{"compound": "Hf4GaC2Se", "space_group": "P-6m2", "system": "neutral missing hafnium atom (site 1 of 2), 32 atoms per supercell, pure elements as reference", "method": "r2SCAN+D3(BJ)-ATM", "formation energy [eV]": 4.05}